Calculated properties

With r2SCAN+rVV10, we obtain for cotunnite-type plumbous bromide a mean Bader basin volume (Pb) of 24.8 Å³ and a mean Bader basin volume (Br) of 32.9 Å³.
With r2SCAN meta-GGA, we obtain for orthorhombic PtRhVNb (No. 47) a mean Bader basin volume (Nb) of 13.1 Å³, a mean Bader basin volume (V) of 10.2 Å³, a mean Bader basin volume (Rh) of 16.9 Å³ and a mean Bader basin volume (Pt) of 19.6 Å³.
With r2SCAN meta-GGA, we obtain for triclinic RbAsClF3 (No. 2) a mean Bader basin volume (Rb) of 26.7 Å³, a mean Bader basin volume (As) of 15.3 Å³, a mean Bader basin volume (Cl) of 34.2 Å³ and a mean Bader basin volume (F) of 15.7 Å³.
With r2SCAN meta-GGA, we obtain for orthorhombic Rh3CaSi2 (No. 74) a mean Bader basin volume (Ca) of 13.2 Å³, a mean Bader basin volume (Rh) of 19.5 Å³ and a mean Bader basin volume (Si) of 11.8 Å³.
With r2SCAN+rVV10, we obtain for hexagonal indium(II) sulfide (No. 194) a mean Bader basin volume (In) of 22.7 Å³ and a mean Bader basin volume (S) of 30.1 Å³.
With r2SCAN meta-GGA, we obtain for trigonal ScLi3F6 (No. 165) a mean Bader basin volume (Li) of 2.9 Å³, a mean Bader basin volume (Sc) of 8.1 Å³ and a mean Bader basin volume (F) of 14.4 Å³.
With r2SCAN+U, we obtain for green phase Lu-211 a mean Bader basin volume (Ba) of 22.1 Å³, a mean Bader basin volume (Lu) of 11.5 Å³, a mean Bader basin volume (Cu) of 9.6 Å³ and a mean Bader basin volume (O) of 12.7 Å³.
With r2SCAN meta-GGA, we obtain for orthorhombic CoScH3 (No. 63) a mean Bader basin volume (Sc) of 9.7 Å³, a mean Bader basin volume (Co) of 13.1 Å³ and a mean Bader basin volume (H) of 5.4 Å³.
Calculations on Th6AsP2S3 (C2/m) with r2SCAN meta-GGA yield a mean Bader basin volume (Th) of 23.1 Å³, a mean Bader basin volume (As) of 28.9 Å³, a mean Bader basin volume (P) of 27.0 Å³ and a mean Bader basin volume (S) of 24.9 Å³.
With r2SCAN+rVV10, we obtain for orthorhombic RhCa3 (No. 63) a mean Bader basin volume (Ca) of 20.9 Å³ and a mean Bader basin volume (Rh) of 55.5 Å³.
Calculations on Co2PdTa4S12 (C2/m) with r2SCAN+rVV10 yield a mean Bader basin volume (Co) of 10.2 Å³, a mean Bader basin volume (Pd) of 17.2 Å³, a mean Bader basin volume (Ta) of 11.7 Å³ and a mean Bader basin volume (S) of 22.9 Å³.
Calculations on triclinic C32H26N2O2S4 (No. 2) with r2SCAN+rVV10 yield a mean Bader basin volume (C) of 9.6 Å³, a mean Bader basin volume (H) of 6.5 Å³, a mean Bader basin volume (O) of 18.3 Å³, a mean Bader basin volume (N) of 10.5 Å³ and a mean Bader basin volume (S) of 28.2 Å³.